CuF$_2$ (Pbcn) by r²SCAN+U -> electrons per atom (filled shells, Cu 3d) 9.1, band centre from the valence band top (filled shells, Cu 3d) -2.63 eV, electrons per atom (filled shells, F 2p) 5.7, band centre from the valence band top (filled shells, F 2p) -2.99 eV
RhAgIn$_2$ (P4/mmm) by DFT (r2SCAN) -> electrons per atom (filled shells, In 5p) 2.2, band centre from the Fermi level (filled shells, In 5p) -3.98 eV
Ba$_3$LaTi$_4$O$_{12}$ (P4/mmm) by r²SCAN+U -> electrons per atom (filled shells, Ba 5p) 5.9, band centre from the Fermi level (filled shells, Ba 5p) -13.02 eV, electrons per atom (filled shells, La 5d) 1.0, band centre from the Fermi level (filled shells, La 5d) -5.46 eV, electrons per atom (filled shells, La 4f) 0.2, band centre from the Fermi level (filled shells, La 4f) -4.39 eV
Ti9O17 (P-1) by r²SCAN+U -> electrons per atom (filled shells, Ti 3d) 1.9, band centre from the valence band top (filled shells, Ti 3d) -5.33 eV, electrons per atom (filled shells, O 2p) 4.9, band centre from the valence band top (filled shells, O 2p) -4.86 eV
Ba$_2$AgGa$_3$ (Fmmm) by DFT (r2SCAN) -> electrons per atom (filled shells, Ba 5p) 6.0, band centre from the Fermi level (filled shells, Ba 5p) -13.81 eV, electrons per atom (filled shells, Ag 4d) 9.8, band centre from the Fermi level (filled shells, Ag 4d) -4.91 eV, electrons per atom (filled shells, Ga 4s) 1.3, band centre from the Fermi level (filled shells, Ga 4s) -6.12 eV
Y$_2$MgRhO$_6$ (P2$_1$/c) by DFT (r2SCAN) -> electrons per atom (filled shells, Y 4d) 1.2, band centre from the valence band top (filled shells, Y 4d) -3.70 eV, electrons per atom (filled shells, Rh 4d) 7.0, band centre from the valence band top (filled shells, Rh 4d) -3.32 eV, electrons per atom (filled shells, O 2p) 5.0, band centre from the valence band top (filled shells, O 2p) -3.19 eV
BaSr$_3$Cu (Pm$\bar{3}$m) by DFT (r2SCAN) -> electrons per atom (filled shells, Ba 5p) 6.0, band centre from the Fermi level (filled shells, Ba 5p) -14.90 eV, electrons per atom (filled shells, Cu 3d) 9.9, band centre from the Fermi level (filled shells, Cu 3d) -3.02 eV
Ba$_2$Mn$_2$PO$_3$F$_7$ (P2$_1$/c) by r²SCAN+U -> electrons per atom (filled shells, Ba 5p) 6.0, band centre from the valence band top (filled shells, Ba 5p) -11.17 eV, electrons per atom (filled shells, Mn 3d) 5.2, band centre from the valence band top (filled shells, Mn 3d) -1.92 eV, electrons per atom (filled shells, P 3p) 1.1, band centre from the valence band top (filled shells, P 3p) -6.55 eV
V$_5$Se$_8$ (C2/m) by DFT (r2SCAN) -> electrons per atom (filled shells, V 3d) 3.7, band centre from the Fermi level (filled shells, V 3d) -2.14 eV, electrons per atom (filled shells, Se 4p) 4.5, band centre from the Fermi level (filled shells, Se 4p) -3.33 eV
C$_{24}$H$_{12}$I$_4$N$_2$ (P$\bar{1}$) by r²SCAN+rVV10 -> electrons per atom (filled shells, I 5p) 4.8, band centre from the valence band top (filled shells, I 5p) -2.08 eV
Tl$_2$AgUBr$_8$ (P2/m) by r²SCAN+U -> electrons per atom (filled shells, Tl 6s) 2.0, band centre from the valence band top (filled shells, Tl 6s) -3.77 eV, electrons per atom (filled shells, Tl 6p) 0.7, electrons per atom (filled shells, Ag 4d) 9.9, band centre from the valence band top (filled shells, Ag 4d) -2.00 eV, electrons per atom (filled shells, U 6d) 2.5
Ru$_2$CrSb (Fm$\bar{3}$m) by DFT (r2SCAN) -> electrons per atom (filled shells, Sb 5p) 3.2, band centre from the Fermi level (filled shells, Sb 5p) -5.47 eV
Sc$_6$NiAl$_2$ (P$\bar{6}$2m) by DFT (r2SCAN) -> electrons per atom (filled shells, Sc 3d) 1.8, band centre from the Fermi level (filled shells, Sc 3d) -1.27 eV, electrons per atom (filled shells, Ni 3d) 8.8, band centre from the Fermi level (filled shells, Ni 3d) -2.24 eV, electrons per atom (filled shells, Al 3p) 2.8, band centre from the Fermi level (filled shells, Al 3p) -1.77 eV
EuSbO$_2$Br (Cmcm) by DFT (r2SCAN) -> electrons per atom (filled shells, Eu 5d) 0.9, band centre from the valence band top (filled shells, Eu 5d) -5.87 eV, electrons per atom (filled shells, Eu 4f) 7.0, band centre from the valence band top (filled shells, Eu 4f) -0.08 eV, electrons per atom (filled shells, Sb 5s) 1.5, band centre from the valence band top (filled shells, Sb 5s) -9.27 eV
HfAgGa (P-6m2) by DFT (r2SCAN) -> electrons per atom (filled shells, Hf 5d) 3.1, band centre from the Fermi level (filled shells, Hf 5d) -2.18 eV, electrons per atom (filled shells, Ag 4d) 9.6, band centre from the Fermi level (filled shells, Ag 4d) -5.65 eV, electrons per atom (filled shells, Ga 4s) 1.2, band centre from the Fermi level (filled shells, Ga 4s) -6.88 eV
HI (C2/c) by r²SCAN+rVV10 -> electrons per atom (filled shells, H 1s) 0.7, band centre from the valence band top (filled shells, H 1s) -4.53 eV, electrons per atom (filled shells, I 5p) 5.1, band centre from the valence band top (filled shells, I 5p) -1.68 eV
CoSn$_4$Bi (C2/c) by DFT (r2SCAN) -> electrons per atom (filled shells, Co 3d) 8.0, band centre from the Fermi level (filled shells, Co 3d) -1.68 eV, electrons per atom (filled shells, Sn 5s) 1.6, band centre from the Fermi level (filled shells, Sn 5s) -6.73 eV, electrons per atom (filled shells, Sn 5p) 2.4, band centre from the Fermi level (filled shells, Sn 5p) -3.27 eV
Cr(NH$_3$)$_3$Br$_3$ (P$\bar{1}$) by r²SCAN+U+rVV10 -> electrons per atom (filled shells, Br 4p) 5.5, band centre from the valence band top (filled shells, Br 4p) -1.31 eV
LaAuO$_2$ (R$\bar{3}$m) by DFT (r2SCAN) -> electrons per atom (filled shells, La 5d) 1.1, band centre from the valence band top (filled shells, La 5d) -2.82 eV, electrons per atom (filled shells, La 4f) 0.2, band centre from the valence band top (filled shells, La 4f) -1.61 eV, electrons per atom (filled shells, Au 5d) 9.4, band centre from the valence band top (filled shells, Au 5d) -2.20 eV
Ce$_6$Pd$_{13}$Cd$_4$ (Im$\bar{3}$m) by DFT (r2SCAN) -> electrons per atom (filled shells, Cd 4d) 9.9, band centre from the Fermi level (filled shells, Cd 4d) -9.16 eV
ZrNb3Sn2C2 (P3m1) by DFT (r2SCAN) -> electrons per atom (filled shells, Zr 4d) 3.0, band centre from the Fermi level (filled shells, Zr 4d) -2.99 eV, electrons per atom (filled shells, Nb 4d) 4.1, band centre from the Fermi level (filled shells, Nb 4d) -3.19 eV, electrons per atom (filled shells, Sn 5s) 1.4, band centre from the Fermi level (filled shells, Sn 5s) -7.92 eV
IrPtGe2 (Pmc21) by DFT (r2SCAN) -> electrons per atom (filled shells, Ge 4p) 2.7, band centre from the Fermi level (filled shells, Ge 4p) -4.46 eV
Ba4As2S (Fd-3m) by r²SCAN+rVV10 -> electrons per atom (filled shells, Ba 5p) 6.0, band centre from the valence band top (filled shells, Ba 5p) -12.81 eV, electrons per atom (filled shells, As 4s) 1.8, band centre from the valence band top (filled shells, As 4s) -8.35 eV, electrons per atom (filled shells, As 4p) 5.0, band centre from the valence band top (filled shells, As 4p) -0.40 eV
MnNiCuIn (F$\bar{4}$3m) by DFT (r2SCAN) -> electrons per atom (filled shells, Mn 3d) 5.6, band centre from the Fermi level (filled shells, Mn 3d) -3.13 eV, electrons per atom (filled shells, Ni 3d) 9.0, band centre from the Fermi level (filled shells, Ni 3d) -1.77 eV, electrons per atom (filled shells, Cu 3d) 9.7, band centre from the Fermi level (filled shells, Cu 3d) -3.48 eV
C$_{10}$H$_{17}$AuCuN$_6$O (P$\bar{1}$) by r²SCAN+rVV10 -> electrons per atom (filled shells, Cu 3d) 9.3, band centre from the valence band top (filled shells, Cu 3d) -2.13 eV, electrons per atom (filled shells, Au 5d) 9.1, band centre from the valence band top (filled shells, Au 5d) -6.93 eV, electrons per atom (filled shells, C 2p) 2.9, band centre from the valence band top (filled shells, C 2p) -5.56 eV
Ba$_2$(ClO$_2$)$_4$·7H$_2$O (C2/c) by r²SCAN+rVV10 -> electrons per atom (filled shells, Ba 5p) 6.0, band centre from the valence band top (filled shells, Ba 5p) -11.30 eV, electrons per atom (filled shells, H 1s) 0.4, band centre from the valence band top (filled shells, H 1s) -8.26 eV, electrons per atom (filled shells, Cl 3p) 3.6, band centre from the valence band top (filled shells, Cl 3p) -6.00 eV
InSnBr3 (R-3) by r²SCAN+rVV10 -> electrons per atom (filled shells, In 5s) 1.8, band centre from the valence band top (filled shells, In 5s) -2.55 eV, electrons per atom (filled shells, In 5p) 0.9, electrons per atom (filled shells, Sn 5s) 1.9, band centre from the valence band top (filled shells, Sn 5s) -5.31 eV, electrons per atom (filled shells, Sn 5p) 1.5
Sc2AsP (P4/mmm) by DFT (r2SCAN) -> electrons per atom (filled shells, Sc 3d) 1.8, electrons per atom (filled shells, As 4s) 1.6, band centre from the Fermi level (filled shells, As 4s) -10.76 eV, electrons per atom (filled shells, As 4p) 4.1, band centre from the Fermi level (filled shells, As 4p) -2.64 eV, electrons per atom (filled shells, P 3p) 4.1
mullite-type Bi$_2$Al$_4$O$_9$ by DFT (r2SCAN) -> electrons per atom (filled shells, Bi 6s) 1.7, band centre from the valence band top (filled shells, Bi 6s) -7.96 eV, electrons per atom (filled shells, Bi 6p) 1.4, band centre from the valence band top (filled shells, Bi 6p) -3.43 eV, electrons per atom (filled shells, Al 3p) 0.7, band centre from the valence band top (filled shells, Al 3p) -3.72 eV
Mg$_3$FeO$_4$ (Fmmm) by r²SCAN+U -> electrons per atom (filled shells, Fe 3d) 6.2, band centre from the valence band top (filled shells, Fe 3d) -3.52 eV, electrons per atom (filled shells, O 2p) 5.5, band centre from the valence band top (filled shells, O 2p) -4.13 eV
CsCr$_3$Se$_3$ (P6$_3$/m) by DFT (r2SCAN) -> electrons per atom (filled shells, Cs 5p) 6.0, band centre from the valence band top (filled shells, Cs 5p) -8.92 eV, electrons per atom (filled shells, Cr 3d) 4.9, band centre from the valence band top (filled shells, Cr 3d) -1.62 eV, electrons per atom (filled shells, Se 4p) 4.8, band centre from the valence band top (filled shells, Se 4p) -3.14 eV
YNiPt (P$\bar{6}$2m) by DFT (r2SCAN) -> electrons per atom (filled shells, Y 4d) 2.1, band centre from the Fermi level (filled shells, Y 4d) -2.77 eV, electrons per atom (filled shells, Ni 3d) 8.9, band centre from the Fermi level (filled shells, Ni 3d) -1.64 eV, electrons per atom (filled shells, Pt 5d) 9.0, band centre from the Fermi level (filled shells, Pt 5d) -3.51 eV